Relaxed structures from a DFT study of an adlayer of CH2CHCH2 on Al-terminated NiAl(100)

They can include metastable forms and reference structures, such as a clean host or a free molecule. Learned potentials proposed many of the starting structures, and made any amorphous part.

A slab (Al48C9H15Ni36), relaxed in rev-vdW-DF2 with the first 48 atoms held:
108
Lattice="10.3862 0 0 -3.9947 9.5872 0 0 0 27.5" pbc="T T F"
Al 1.997 0.4 6
Al 5.992 1.198 6
Al -0.399 1.997 6
Al 3.595 2.796 6
Al 7.59 3.595 6
Al 1.198 4.394 6
Al 5.193 5.193 6
Al -1.198 5.992 6
Al 2.796 6.791 6
Al 6.791 7.59 6
Al 0.399 8.389 6
Al 4.394 9.188 6
Ni 0 0 7.44
Ni 3.995 0.799 7.44
Ni 7.989 1.598 7.44
Ni 1.598 2.397 7.44
Ni 5.593 3.196 7.44
Ni -0.799 3.995 7.44
Ni 3.196 4.794 7.44
Ni 7.19 5.593 7.44
Ni 0.799 6.392 7.44
Ni 4.794 7.19 7.44
Ni -1.598 7.989 7.44
Ni 2.397 8.788 7.44
Al 1.997 0.4 8.881
Al 5.992 1.198 8.881
Al -0.399 1.997 8.881
Al 3.595 2.796 8.881
Al 7.59 3.595 8.881
Al 1.198 4.394 8.881
Al 5.193 5.193 8.881
Al -1.198 5.992 8.881
Al 2.796 6.791 8.881
Al 6.791 7.59 8.881
Al 0.399 8.389 8.881
Al 4.394 9.188 8.881
Ni 0 0 10.321
Ni 3.995 0.799 10.321
Ni 7.989 1.598 10.321
Ni 1.598 2.397 10.321
Ni 5.593 3.196 10.321
Ni -0.799 3.995 10.321
Ni 3.196 4.794 10.321
Ni 7.19 5.593 10.321
Ni 0.799 6.392 10.321
Ni 4.794 7.19 10.321
Ni -1.598 7.989 10.321
Ni 2.397 8.788 10.321
Al 1.187 4.381 11.747
Al 5.214 5.18 11.71
Al -1.19 6.008 11.749
Al 2.771 6.801 11.733
Al 1.992 0.396 11.777
Al 6.006 1.18 11.765
Al -0.399 1.99 11.78
Al 3.591 2.787 11.752
Al 7.584 3.586 11.755
Al 6.787 7.617 11.755
Al 0.393 8.391 11.761
Al 4.415 9.209 11.752
Ni 4.001 0.805 13.149
Ni -0.816 4.008 13.133
Ni 3.191 4.808 13.071
Ni 4.741 7.174 13.124
Ni 7.98 1.626 13.24
Ni 5.592 3.135 13.216
Ni 7.248 5.59 13.17
Ni 0.796 6.377 13.201
Ni -1.596 7.987 13.234
Ni 2.392 8.761 13.217
Ni 0.065 0.091 13.341
Ni 1.605 2.397 13.253
Al 5.208 5.2 14.427
Al 6.738 7.572 14.509
Al 4.409 9.184 14.502
Al 1.206 4.412 14.639
Al 0.415 8.329 14.644
Al 2.083 0.425 14.739
Al 5.948 1.154 14.713
Al -0.412 2.089 14.732
Al 3.613 2.881 14.66
Al 7.528 3.602 14.668
Al -1.19 5.952 14.697
Al 2.837 6.761 14.661
C 3.225 3.582 16.532
C 8.335 3.789 16.53
C 2.113 4.639 16.474
C 0.268 9.113 16.519
C 5.334 0.636 16.596
C -0.992 2.667 16.602
C -1.498 5.227 16.585
C 2.621 6.086 16.553
C -1.198 9.585 16.598
H -1.826 8.742 16.941
H 8.933 1.76 17.035
H -2.258 5.896 17.026
H 1.858 6.738 17.013
H 6.236 0.241 17.096
H 2.881 2.705 17.103
H 4.125 3.956 17.059
H 4.999 1.504 17.192
H -0.599 5.306 17.222
H 3.531 6.173 17.176
H 2.657 0.807 17.336
H -0.146 2.935 17.26
H 7.575 3.642 17.318
H 1.375 4.45 17.274
H 0.459 8.353 17.297

A slab (Al48C12H20Ni36), relaxed in rev-vdW-DF2 with the first 48 atoms held:
116
Lattice="10.3862 0 0 -3.9947 9.5872 0 0 0 27.5" pbc="T T F"
Al 1.997 0.4 6
Al 5.992 1.198 6
Al -0.399 1.997 6
Al 3.595 2.796 6
Al 7.59 3.595 6
Al 1.198 4.394 6
Al 5.193 5.193 6
Al -1.198 5.992 6
Al 2.796 6.791 6
Al 6.791 7.59 6
Al 0.399 8.389 6
Al 4.394 9.188 6
Ni 0 0 7.44
Ni 3.995 0.799 7.44
Ni 7.989 1.598 7.44
Ni 1.598 2.397 7.44
Ni 5.593 3.196 7.44
Ni -0.799 3.995 7.44
Ni 3.196 4.794 7.44
Ni 7.19 5.593 7.44
Ni 0.799 6.392 7.44
Ni 4.794 7.19 7.44
Ni -1.598 7.989 7.44
Ni 2.397 8.788 7.44
Al 1.997 0.4 8.881
Al 5.992 1.198 8.881
Al -0.399 1.997 8.881
Al 3.595 2.796 8.881
Al 7.59 3.595 8.881
Al 1.198 4.394 8.881
Al 5.193 5.193 8.881
Al -1.198 5.992 8.881
Al 2.796 6.791 8.881
Al 6.791 7.59 8.881
Al 0.399 8.389 8.881
Al 4.394 9.188 8.881
Ni 0 0 10.321
Ni 3.995 0.799 10.321
Ni 7.989 1.598 10.321
Ni 1.598 2.397 10.321
Ni 5.593 3.196 10.321
Ni -0.799 3.995 10.321
Ni 3.196 4.794 10.321
Ni 7.19 5.593 10.321
Ni 0.799 6.392 10.321
Ni 4.794 7.19 10.321
Ni -1.598 7.989 10.321
Ni 2.397 8.788 10.321
Al 2.005 0.397 11.739
Al 5.998 1.195 11.748
Al -0.405 2.002 11.748
Al 3.59 2.802 11.739
Al 7.584 3.596 11.747
Al 1.202 4.389 11.747
Al 5.2 5.191 11.739
Al -1.193 5.989 11.748
Al 2.791 6.795 11.748
Al 6.786 7.596 11.739
Al 0.394 8.39 11.747
Al 4.397 9.183 11.747
Ni 0.025 0.01 13.108
Ni 3.994 0.826 13.108
Ni 3.221 4.804 13.108
Ni 7.19 5.62 13.108
Ni 7.98 1.588 13.181
Ni 1.606 2.38 13.184
Ni 5.574 3.196 13.184
Ni -0.804 3.982 13.181
Ni 0.789 6.382 13.181
Ni 4.801 7.173 13.184
Ni -1.616 7.99 13.184
Ni 2.392 8.776 13.181
Al 5.921 1.211 14.649
Al -0.36 1.937 14.649
Al 7.625 3.545 14.599
Al 1.138 4.408 14.598
Al -1.27 6.005 14.649
Al 2.836 6.73 14.649
Al 0.435 8.339 14.599
Al 4.334 9.201 14.599
Al 2.091 0.402 14.665
Al 3.562 2.884 14.666
Al 5.287 5.196 14.665
Al 6.757 7.677 14.666
C 5.363 0.697 16.54
C 9.766 1.224 16.54
C 2.876 3.434 16.524
C 7.529 4.353 16.458
C 1.921 4.629 16.458
C 6.058 4.775 16.524
C -1.827 5.491 16.54
C 2.575 6.018 16.54
C 6.072 8.227 16.524
C 0.338 9.146 16.458
C 5.117 9.423 16.457
C -1.132 9.568 16.524
H 2.3 2.557 16.853
H 5.47 3.905 16.852
H 5.495 7.351 16.852
H -1.72 8.699 16.852
H 6.283 0.344 17.036
H 9.086 1.937 17.036
H -0.907 5.137 17.036
H 1.894 6.731 17.036
H 0.313 1.209 17.131
H 4.99 1.552 17.132
H 3.507 6.003 17.132
H -2.2 6.346 17.132
H 7.738 3.59 17.229
H 1.136 4.529 17.229
H 0.548 8.383 17.229
H 4.332 9.323 17.229
H 2.692 0.779 17.267
H 3.679 3.584 17.267
H 5.887 5.573 17.267
H 6.874 8.377 17.267

A slab (Al48C12H20Ni36), relaxed in rev-vdW-DF2 with the first 48 atoms held:
116
Lattice="10.3862 0 0 -3.9947 9.5872 0 0 0 27.5" pbc="T T F"
Al 1.997 0.4 6
Al 5.992 1.198 6
Al -0.399 1.997 6
Al 3.595 2.796 6
Al 7.59 3.595 6
Al 1.198 4.394 6
Al 5.193 5.193 6
Al -1.198 5.992 6
Al 2.796 6.791 6
Al 6.791 7.59 6
Al 0.399 8.389 6
Al 4.394 9.188 6
Ni 0 0 7.44
Ni 3.995 0.799 7.44
Ni 7.989 1.598 7.44
Ni 1.598 2.397 7.44
Ni 5.593 3.196 7.44
Ni -0.799 3.995 7.44
Ni 3.196 4.794 7.44
Ni 7.19 5.593 7.44
Ni 0.799 6.392 7.44
Ni 4.794 7.19 7.44
Ni -1.598 7.989 7.44
Ni 2.397 8.788 7.44
Al 1.997 0.4 8.881
Al 5.992 1.198 8.881
Al -0.399 1.997 8.881
Al 3.595 2.796 8.881
Al 7.59 3.595 8.881
Al 1.198 4.394 8.881
Al 5.193 5.193 8.881
Al -1.198 5.992 8.881
Al 2.796 6.791 8.881
Al 6.791 7.59 8.881
Al 0.399 8.389 8.881
Al 4.394 9.188 8.881
Ni 0 0 10.321
Ni 3.995 0.799 10.321
Ni 7.989 1.598 10.321
Ni 1.598 2.397 10.321
Ni 5.593 3.196 10.321
Ni -0.799 3.995 10.321
Ni 3.196 4.794 10.321
Ni 7.19 5.593 10.321
Ni 0.799 6.392 10.321
Ni 4.794 7.19 10.321
Ni -1.598 7.989 10.321
Ni 2.397 8.788 10.321
Al 2.01 0.394 11.745
Al 5.989 1.194 11.748
Al -0.396 2.026 11.743
Al 3.603 2.797 11.742
Al 7.604 3.586 11.744
Al 5.182 5.187 11.732
Al 6.807 7.59 11.693
Al 4.387 9.2 11.733
Al 1.19 4.401 11.771
Al -1.196 6.002 11.76
Al 2.761 6.771 11.75
Al 0.407 8.379 11.756
Ni 4.761 7.189 13.047
Ni 0.007 0.048 13.123
Ni 1.632 2.392 13.126
Ni 5.604 3.212 13.111
Ni 3.99 0.813 13.197
Ni 7.992 1.587 13.181
Ni -0.812 4.018 13.236
Ni 3.196 4.771 13.223
Ni 7.17 5.556 13.171
Ni -1.546 8.019 13.245
Ni 2.411 8.765 13.189
Ni 0.767 6.363 13.281
Al 6.762 7.611 14.355
Al 6.036 1.161 14.605
Al -0.455 1.999 14.6
Al 5.199 5.275 14.637
Al -1.262 5.994 14.633
Al 2.799 6.779 14.634
Al 0.426 8.42 14.626
Al 4.44 9.143 14.619
Al 1.968 0.453 14.664
Al 3.695 2.814 14.666
Al 7.532 3.585 14.652
Al 1.225 4.302 14.689
C 1.3 0.883 16.544
C 5.917 1.976 16.466
C 0.332 2.078 16.466
C 4.458 2.453 16.529
C 6.983 3.087 16.544
C 4.819 6.001 16.508
C 3.686 7.044 16.471
C 4.196 8.495 16.528
C 0.998 3.475 16.559
C -1.325 6.305 16.773
C 0.236 8.296 16.767
H 3.837 1.631 16.914
C -0.06 6.92 16.899
H -3.259 9.575 16.868
H 7.895 2.693 17.027
H 0.801 6.246 16.993
H 5.719 6.401 17.017
H -2.204 6.936 16.954
H -0.572 8.998 16.996
H 3.437 9.166 16.965
H 1.951 3.439 17.117
H 0.334 4.141 17.134
H 4.506 5.129 17.103
H 1.221 8.611 17.126
H -0.446 1.983 17.245
H 4.323 3.293 17.233
H 6.644 3.945 17.153
H -1.426 5.288 17.167
H 5.095 8.586 17.167
H 2.08 1.052 17.307
H 6.1 1.228 17.26
H 2.983 6.853 17.304

A slab (Al48C12H20Ni36), relaxed in rev-vdW-DF2 with the first 48 atoms held:
116
Lattice="10.3862 0 0 -3.9947 9.5872 0 0 0 27.5" pbc="T T F"
Al 1.997 0.4 6
Al 5.992 1.198 6
Al -0.399 1.997 6
Al 3.595 2.796 6
Al 7.59 3.595 6
Al 1.198 4.394 6
Al 5.193 5.193 6
Al -1.198 5.992 6
Al 2.796 6.791 6
Al 6.791 7.59 6
Al 0.399 8.389 6
Al 4.394 9.188 6
Ni 0 0 7.44
Ni 3.995 0.799 7.44
Ni 7.989 1.598 7.44
Ni 1.598 2.397 7.44
Ni 5.593 3.196 7.44
Ni -0.799 3.995 7.44
Ni 3.196 4.794 7.44
Ni 7.19 5.593 7.44
Ni 0.799 6.392 7.44
Ni 4.794 7.19 7.44
Ni -1.598 7.989 7.44
Ni 2.397 8.788 7.44
Al 1.997 0.4 8.881
Al 5.992 1.198 8.881
Al -0.399 1.997 8.881
Al 3.595 2.796 8.881
Al 7.59 3.595 8.881
Al 1.198 4.394 8.881
Al 5.193 5.193 8.881
Al -1.198 5.992 8.881
Al 2.796 6.791 8.881
Al 6.791 7.59 8.881
Al 0.399 8.389 8.881
Al 4.394 9.188 8.881
Ni 0 0 10.321
Ni 3.995 0.799 10.321
Ni 7.989 1.598 10.321
Ni 1.598 2.397 10.321
Ni 5.593 3.196 10.321
Ni -0.799 3.995 10.321
Ni 3.196 4.794 10.321
Ni 7.19 5.593 10.321
Ni 0.799 6.392 10.321
Ni 4.794 7.19 10.321
Ni -1.598 7.989 10.321
Ni 2.397 8.788 10.321
Al 5.995 1.199 11.732
Al 3.586 2.797 11.731
Al 7.6 3.609 11.746
Al 1.206 4.396 11.744
Al 5.212 5.187 11.731
Al 2.784 6.804 11.734
Al 4.406 9.195 11.747
Al 1.988 0.385 11.758
Al -0.406 1.989 11.755
Al -1.198 5.998 11.767
Al 6.796 7.602 11.759
Al 0.381 8.365 11.75
Ni 3.988 0.781 13.08
Ni 5.591 3.184 13.138
Ni -0.766 4 13.12
Ni 3.219 4.821 13.083
Ni 4.793 7.179 13.092
Ni 2.384 8.8 13.129
Ni 0.02 0.023 13.233
Ni 7.972 1.617 13.181
Ni 1.584 2.393 13.185
Ni 7.178 5.603 13.208
Ni 0.817 6.38 13.236
Ni -1.633 7.953 13.248
Al 5.936 1.19 14.627
Al 3.595 2.751 14.563
Al 7.549 3.592 14.61
Al 1.283 4.416 14.647
Al 5.155 5.172 14.637
Al 2.855 6.818 14.633
Al 0.413 8.362 14.62
Al 4.377 9.244 14.585
Al 2.037 0.404 14.674
Al -0.393 2.064 14.677
Al -1.184 5.929 14.685
Al 6.717 7.573 14.681
C 3.468 3.568 16.42
C 4.524 8.464 16.45
C 2.807 0.103 16.544
C 5.351 0.711 16.524
C -1.048 2.567 16.544
C 8.351 3.745 16.478
C 2.099 4.254 16.506
C 4.725 4.433 16.487
C 3.369 7.461 16.5
C 5.94 7.864 16.547
C 0.271 9.206 16.474
C -1.424 5.159 16.562
H 5.582 3.784 16.737
H 8.796 1.671 16.892
H 2.462 7.947 16.887
H 6.26 0.325 17.014
H 6.606 8.602 17.022
H -1.803 8.874 16.958
H 5.039 1.589 17.111
H 1.408 3.594 17.051
H 2.115 5.208 17.058
H -2.136 5.84 17.062
H 2.677 0.971 17.215
H 3.52 2.77 17.178
H -0.492 5.183 17.155
H 3.581 6.623 17.177
H 5.97 6.957 17.178
H 4.394 9.242 17.223
H -0.234 2.74 17.269
H 7.577 3.627 17.257
H 4.685 5.204 17.274
H 0.449 8.45 17.261

A slab (Al48C12H20Ni36), relaxed in rev-vdW-DF2 with the first 48 atoms held:
116
Lattice="10.3862 0 0 -3.9947 9.5872 0 0 0 27.5" pbc="T T F"
Al 1.997 0.4 6
Al 5.992 1.198 6
Al -0.399 1.997 6
Al 3.595 2.796 6
Al 7.59 3.595 6
Al 1.198 4.394 6
Al 5.193 5.193 6
Al -1.198 5.992 6
Al 2.796 6.791 6
Al 6.791 7.59 6
Al 0.399 8.389 6
Al 4.394 9.188 6
Ni 0 0 7.44
Ni 3.995 0.799 7.44
Ni 7.989 1.598 7.44
Ni 1.598 2.397 7.44
Ni 5.593 3.196 7.44
Ni -0.799 3.995 7.44
Ni 3.196 4.794 7.44
Ni 7.19 5.593 7.44
Ni 0.799 6.392 7.44
Ni 4.794 7.19 7.44
Ni -1.598 7.989 7.44
Ni 2.397 8.788 7.44
Al 1.997 0.4 8.881
Al 5.992 1.198 8.881
Al -0.399 1.997 8.881
Al 3.595 2.796 8.881
Al 7.59 3.595 8.881
Al 1.198 4.394 8.881
Al 5.193 5.193 8.881
Al -1.198 5.992 8.881
Al 2.796 6.791 8.881
Al 6.791 7.59 8.881
Al 0.399 8.389 8.881
Al 4.394 9.188 8.881
Ni 0 0 10.321
Ni 3.995 0.799 10.321
Ni 7.989 1.598 10.321
Ni 1.598 2.397 10.321
Ni 5.593 3.196 10.321
Ni -0.799 3.995 10.321
Ni 3.196 4.794 10.321
Ni 7.19 5.593 10.321
Ni 0.799 6.392 10.321
Ni 4.794 7.19 10.321
Ni -1.598 7.989 10.321
Ni 2.397 8.788 10.321
Al 5.976 1.182 11.744
Al -0.396 1.987 11.744
Al 3.577 2.774 11.738
Al 7.573 3.599 11.696
Al 1.205 4.398 11.73
Al -1.194 6.029 11.748
Al 2.807 6.781 11.738
Al 4.414 9.173 11.746
Al 1.987 0.392 11.766
Al 5.21 5.201 11.751
Al 6.799 7.612 11.765
Al 0.392 8.397 11.761
Ni -0.802 4.025 13.046
Ni 7.98 1.558 13.123
Ni 5.531 3.181 13.149
Ni 3.207 4.768 13.095
Ni 2.421 8.754 13.113
Ni 3.983 0.797 13.231
Ni 1.566 2.408 13.201
Ni 7.223 5.651 13.219
Ni 0.825 6.402 13.187
Ni 4.791 7.178 13.206
Ni 10.369 0.02 13.285
Ni -1.574 8.013 13.276
Al 7.59 3.585 14.382
Al 1.994 0.442 14.639
Al 5.993 1.258 14.609
Al -0.471 2.059 14.614
Al 3.558 2.832 14.649
Al 1.188 4.388 14.607
Al 5.246 5.159 14.629
Al -1.175 5.968 14.646
Al 6.768 7.6 14.632
Al 2.824 6.692 14.651
Al 0.504 8.396 14.667
Al 4.33 9.172 14.656
C -0.616 2.95 16.44
C 0.229 4.24 16.425
C 7.667 0.015 16.536
C 6.193 0.45 16.462
C 3.878 3.506 16.54
C 4.417 4.946 16.477
C -0.631 5.508 16.544
C 3.336 6.041 16.527
C 1.18 8.876 16.542
H 8.71 3.192 16.688
C 1.769 0.316 16.771
C 6.817 7.766 16.774
H 8.28 0.863 16.884
H -0.014 6.344 16.918
C -2.371 8.505 16.902
H 0.881 0.922 16.965
H 4.646 2.838 16.966
H 3.753 6.935 17.014
H -1.45 7.92 17.002
H 5.882 8.287 17.006
H 2.464 5.736 17.134
H 6.851 6.727 17.119
H 1.602 8.007 17.077
H 0.313 9.2 17.138
H 2.696 0.755 17.153
H 2.987 3.427 17.19
H 0.976 4.195 17.238
H 5.978 1.19 17.254
H -0.313 2.286 17.268
H 5.157 5.109 17.283
H -1.465 5.37 17.261
H 3.811 8.793 17.276

A slab (Al48C15H25Ni36), relaxed in rev-vdW-DF2 with the first 48 atoms held:
124
Lattice="10.3862 0 0 -3.9947 9.5872 0 0 0 27.5" pbc="T T F"
Al 1.997 0.4 6
Al 5.992 1.198 6
Al -0.399 1.997 6
Al 3.595 2.796 6
Al 7.59 3.595 6
Al 1.198 4.394 6
Al 5.193 5.193 6
Al -1.198 5.992 6
Al 2.796 6.791 6
Al 6.791 7.59 6
Al 0.399 8.389 6
Al 4.394 9.188 6
Ni 0 0 7.44
Ni 3.995 0.799 7.44
Ni 7.989 1.598 7.44
Ni 1.598 2.397 7.44
Ni 5.593 3.196 7.44
Ni -0.799 3.995 7.44
Ni 3.196 4.794 7.44
Ni 7.19 5.593 7.44
Ni 0.799 6.392 7.44
Ni 4.794 7.19 7.44
Ni -1.598 7.989 7.44
Ni 2.397 8.788 7.44
Al 1.997 0.4 8.881
Al 5.992 1.198 8.881
Al -0.399 1.997 8.881
Al 3.595 2.796 8.881
Al 7.59 3.595 8.881
Al 1.198 4.394 8.881
Al 5.193 5.193 8.881
Al -1.198 5.992 8.881
Al 2.796 6.791 8.881
Al 6.791 7.59 8.881
Al 0.399 8.389 8.881
Al 4.394 9.188 8.881
Ni 0 0 10.321
Ni 3.995 0.799 10.321
Ni 7.989 1.598 10.321
Ni 1.598 2.397 10.321
Ni 5.593 3.196 10.321
Ni -0.799 3.995 10.321
Ni 3.196 4.794 10.321
Ni 7.19 5.593 10.321
Ni 0.799 6.392 10.321
Ni 4.794 7.19 10.321
Ni -1.598 7.989 10.321
Ni 2.397 8.788 10.321
Al 1.997 0.395 11.739
Al 5.989 1.181 11.745
Al -0.408 1.986 11.734
Al 3.602 2.788 11.728
Al 7.608 3.595 11.723
Al 1.199 4.42 11.739
Al 5.173 5.203 11.733
Al 6.789 7.592 11.746
Al -1.186 6.012 11.752
Al 2.796 6.802 11.761
Al 0.404 8.366 11.767
Al 4.385 9.182 11.752
Ni 1.591 2.409 13.072
Ni 5.615 3.203 13.068
Ni -0.778 4.011 13.125
Ni 7.171 5.585 13.08
Ni 3.987 0.747 13.172
Ni 7.978 1.623 13.189
Ni 3.188 4.784 13.163
Ni 4.796 7.172 13.231
Ni -1.608 8.016 13.2
Ni 2.385 8.796 13.246
Ni -3.985 9.563 13.177
Ni 0.829 6.407 13.291
Al 3.575 2.729 14.544
Al 1.941 0.46 14.637
Al 5.995 1.261 14.61
Al -0.43 2.037 14.577
Al 7.587 3.643 14.604
Al 1.228 4.346 14.641
Al 5.185 5.09 14.637
Al -1.178 5.983 14.589
Al 2.841 6.787 14.645
Al 6.794 7.506 14.642
Al 4.427 9.233 14.567
Al 0.396 8.403 14.736
C 0.363 2.216 16.444
C 4.422 2.797 16.399
C -2.014 5.825 16.433
C 1.364 1.056 16.51
C 5.647 1.884 16.498
C 0.993 3.623 16.525
C 4.652 4.298 16.467
C 7.947 4.356 16.478
C 7.21 6.841 16.523
H -1.168 8.2 16.571
H 3.672 4.742 16.681
C 3.237 7.066 16.71
C -0.13 8.537 16.719
C 4.462 9.244 16.717
C 3.298 8.475 16.83
H 3.794 0.027 16.924
H 0.873 0.17 16.942
H 8.772 3.739 16.862
H 4.188 6.567 16.905
H 2.353 9.009 16.922
H 8.388 0.714 16.989
H 6.51 2.376 16.97
H 0.302 4.321 17.027
H 6.336 6.402 17.035
H 5.416 8.761 16.95
H 5.41 1.022 17.132
H 1.919 3.623 17.126
H -2.88 7.701 17.149
H 2.212 1.286 17.176
H -0.399 2.101 17.235
H 3.672 2.5 17.152
H 7.103 4.203 17.164
H -1.285 6.027 17.232
H 2.388 6.592 17.212
H 5.324 4.596 17.293
H 0.423 6.75 17.889
C 0.391 7.846 17.921
C 0.789 8.447 19.053
H 0.762 9.534 19.164
H 1.151 7.871 19.906

A slab (Al48C15H25Ni36), relaxed in rev-vdW-DF2 with the first 48 atoms held:
124
Lattice="10.3862 0 0 -3.9947 9.5872 0 0 0 27.5" pbc="T T F"
Al 1.997 0.4 6
Al 5.992 1.198 6
Al -0.399 1.997 6
Al 3.595 2.796 6
Al 7.59 3.595 6
Al 1.198 4.394 6
Al 5.193 5.193 6
Al -1.198 5.992 6
Al 2.796 6.791 6
Al 6.791 7.59 6
Al 0.399 8.389 6
Al 4.394 9.188 6
Ni 0 0 7.44
Ni 3.995 0.799 7.44
Ni 7.989 1.598 7.44
Ni 1.598 2.397 7.44
Ni 5.593 3.196 7.44
Ni -0.799 3.995 7.44
Ni 3.196 4.794 7.44
Ni 7.19 5.593 7.44
Ni 0.799 6.392 7.44
Ni 4.794 7.19 7.44
Ni -1.598 7.989 7.44
Ni 2.397 8.788 7.44
Al 1.997 0.4 8.881
Al 5.992 1.198 8.881
Al -0.399 1.997 8.881
Al 3.595 2.796 8.881
Al 7.59 3.595 8.881
Al 1.198 4.394 8.881
Al 5.193 5.193 8.881
Al -1.198 5.992 8.881
Al 2.796 6.791 8.881
Al 6.791 7.59 8.881
Al 0.399 8.389 8.881
Al 4.394 9.188 8.881
Ni 0 0 10.321
Ni 3.995 0.799 10.321
Ni 7.989 1.598 10.321
Ni 1.598 2.397 10.321
Ni 5.593 3.196 10.321
Ni -0.799 3.995 10.321
Ni 3.196 4.794 10.321
Ni 7.19 5.593 10.321
Ni 0.799 6.392 10.321
Ni 4.794 7.19 10.321
Ni -1.598 7.989 10.321
Ni 2.397 8.788 10.321
Al 2.007 0.385 11.723
Al -0.415 2.014 11.732
Al 3.61 2.806 11.747
Al 1.21 4.391 11.729
Al -1.222 5.981 11.737
Al 2.799 6.79 11.739
Al 6.774 7.572 11.748
Al 0.407 8.402 11.733
Al 4.391 9.187 11.748
Al 5.995 1.211 11.753
Al 7.579 3.59 11.761
Al 5.213 5.197 11.767
Ni 0 0.025 13.075
Ni 1.6 2.375 13.072
Ni 0.784 6.393 13.072
Ni -1.604 7.966 13.116
Ni 3.972 0.806 13.195
Ni 8.013 1.605 13.234
Ni -0.79 4.008 13.162
Ni 3.243 4.819 13.18
Ni 4.756 7.18 13.207
Ni 2.421 8.783 13.172
Ni 5.577 3.21 13.252
Ni 7.183 5.554 13.28
Al 1.249 4.439 14.547
Al 1.949 0.379 14.606
Al 5.981 1.143 14.56
Al -0.314 2.041 14.641
Al 3.536 2.769 14.616
Al 7.614 3.563 14.643
Al -1.147 5.986 14.637
Al 2.711 6.822 14.641
Al 6.806 7.571 14.563
Al 0.346 8.404 14.576
Al 4.476 9.211 14.641
Al 5.186 5.206 14.763
C 1.505 3.624 16.402
C 0.475 7.604 16.443
C 6.637 8.387 16.407
C 0.207 2.834 16.47
C 2.818 2.838 16.506
C -0.573 6.475 16.522
C 1.931 7.134 16.512
C 5.257 9.067 16.52
C -2.562 9.346 16.479
C 6.043 1.094 16.712
C 7.432 3.19 16.717
H -0.578 3.571 16.682
H 3.738 5.223 16.746
H 4.683 6.692 16.7
C 6.205 2.483 16.772
H 5.288 3.07 16.751
C 4.774 5.599 16.752
H 2.558 7.936 16.935
H -1.675 8.825 16.864
H 6.894 0.461 16.977
H 9.326 0.456 17.03
H 5.057 0.695 16.97
H 2.681 1.843 16.951
H 8.295 2.598 17.025
H -1.487 6.828 17.03
H -0.208 5.62 17.115
H 4.574 8.464 17.142
H 1.236 0.59 17.169
H 3.504 3.369 17.179
H 7.41 4.196 17.158
H 1.493 4.428 17.158
H 2.051 6.27 17.187
H 6.744 7.584 17.152
H 0.281 8.351 17.235
H 0.19 2.1 17.297
C 5.361 5.244 18.071
H 5.33 4.188 18.361
H 5.864 7.17 18.854
C 5.838 6.089 18.998
H 6.199 5.715 19.957

A slab (Al48C15H25Ni36), relaxed in rev-vdW-DF2 with the first 48 atoms held:
124
Lattice="10.3862 0 0 -3.9947 9.5872 0 0 0 27.5" pbc="T T F"
Al 1.997 0.4 6
Al 5.992 1.198 6
Al -0.399 1.997 6
Al 3.595 2.796 6
Al 7.59 3.595 6
Al 1.198 4.394 6
Al 5.193 5.193 6
Al -1.198 5.992 6
Al 2.796 6.791 6
Al 6.791 7.59 6
Al 0.399 8.389 6
Al 4.394 9.188 6
Ni 0 0 7.44
Ni 3.995 0.799 7.44
Ni 7.989 1.598 7.44
Ni 1.598 2.397 7.44
Ni 5.593 3.196 7.44
Ni -0.799 3.995 7.44
Ni 3.196 4.794 7.44
Ni 7.19 5.593 7.44
Ni 0.799 6.392 7.44
Ni 4.794 7.19 7.44
Ni -1.598 7.989 7.44
Ni 2.397 8.788 7.44
Al 1.997 0.4 8.881
Al 5.992 1.198 8.881
Al -0.399 1.997 8.881
Al 3.595 2.796 8.881
Al 7.59 3.595 8.881
Al 1.198 4.394 8.881
Al 5.193 5.193 8.881
Al -1.198 5.992 8.881
Al 2.796 6.791 8.881
Al 6.791 7.59 8.881
Al 0.399 8.389 8.881
Al 4.394 9.188 8.881
Ni 0 0 10.321
Ni 3.995 0.799 10.321
Ni 7.989 1.598 10.321
Ni 1.598 2.397 10.321
Ni 5.593 3.196 10.321
Ni -0.799 3.995 10.321
Ni 3.196 4.794 10.321
Ni 7.19 5.593 10.321
Ni 0.799 6.392 10.321
Ni 4.794 7.19 10.321
Ni -1.598 7.989 10.321
Ni 2.397 8.788 10.321
Al 2.018 0.386 11.728
Al 5.996 1.21 11.726
Al -0.417 2.02 11.738
Al 3.596 2.802 11.737
Al 5.2 5.191 11.746
Al 2.785 6.777 11.741
Al 0.389 8.361 11.742
Al 4.407 9.198 11.723
Al 7.596 3.619 11.755
Al 1.182 4.395 11.755
Al -1.206 5.989 11.782
Al 6.804 7.579 11.752
Ni 0.031 0.024 13.074
Ni 4.018 0.783 13.122
Ni 1.581 2.379 13.085
Ni 4.796 7.208 13.146
Ni 2.404 8.785 13.053
Ni 7.981 1.618 13.158
Ni 5.606 3.199 13.185
Ni 3.174 4.796 13.182
Ni 0.775 6.348 13.231
Ni -1.593 7.986 13.231
Ni -0.809 4.003 13.279
Ni 7.199 5.612 13.279
Al 2.006 0.438 14.615
Al 6.013 1.138 14.595
Al -0.39 1.954 14.631
Al 3.626 2.78 14.566
Al 7.57 3.571 14.631
Al 5.148 5.232 14.568
Al 2.793 6.835 14.603
Al 6.774 7.661 14.634
Al 0.418 8.402 14.604
Al 4.367 9.18 14.56
Al 1.219 4.322 14.661
Al -1.186 5.999 14.771
C 2.85 2.611 16.437
C 1.313 8.572 16.445
C 5.229 9.347 16.403
C 5.874 0.417 16.496
C 2.453 1.132 16.472
C 9.611 1.229 16.483
C 1.712 3.649 16.517
C 2.353 7.438 16.487
C 6.394 8.361 16.497
C 7.235 3.681 16.718
C 5.137 5.108 16.701
H 3.322 0.535 16.785
H 8.747 1.793 16.834
H 5.244 2.996 16.824
C 5.846 3.903 16.793
C -1.352 6.441 16.778
H -1.057 7.505 16.755
H 1.893 6.551 16.945
H -3.097 8.809 16.95
H 5.158 1.06 17.032
H 7.912 4.471 17.036
H 4.079 5.077 16.977
H 5.655 6.022 16.988
H -2.427 6.45 17.014
H 6.817 0.474 17.063
H 7.504 2.701 17.112
H 0.841 3.3 17.095
H 2.088 4.536 17.054
H 3.231 7.685 17.107
H 1.675 0.934 17.221
H 0.02 1.421 17.215
H 6.121 7.548 17.181
H 4.483 9.107 17.176
H 3.546 2.807 17.267
H 0.593 8.438 17.271
H 0.479 5.724 17.774
C -0.608 5.762 17.869
C -1.142 5.215 18.971
H 8.168 5.228 19.161
H -0.514 4.743 19.728
